Within HSE06 hybrid DFT, monoclinic Fr2Te5 [C2/m] is found to have a theoretical energy gap of 1.14 eV. monoclinic Bi2K3ScTe6 [C2/m] was studied in HSE06 hybrid DFT, where its theoretical energy gap equals 2.12 eV. Within HSE06 hybrid DFT, C24H34Cl4N2O4Ti [P-1] is found to have a theoretical energy gap of 2.77 eV. CsFePdF6 [P312] was studied in r²SCAN+U, where its theoretical energy gap equals 2.36 eV. Within r2SCAN meta-GGA, NaRaBS3 [C2/m] is found to have a theoretical energy gap of 2.76 eV. Within HSE06 hybrid DFT, orthorhombic LaPTe [Pnma] is found to have a theoretical energy gap of 0.00 eV. Within HSE06 hybrid DFT, tetragonal Ir2NiPt [I-4m2] is found to have a theoretical energy gap of 0.00 eV. Within GW (G₀W₀@r²SCAN), tetragonal CdHg2S4Zn [I-42m] is found to have a theoretical energy gap of 1.42 eV. Within HSE06 hybrid DFT, monoclinic Ac2NiO6Rh [P2_1/c] is found to have a theoretical energy gap of 1.58 eV. orthorhombic Ca2CeH8 [Immm] was studied in r2SCAN meta-GGA, where its theoretical energy gap equals 1.24 eV. Within HSE06 hybrid DFT, BaZr(BO3)2 [R-3c] is found to have a theoretical energy gap of 6.04 eV. monoclinic Ca2GeS4 [P2_1] was studied in HSE06 hybrid DFT, where its theoretical energy gap equals 3.53 eV.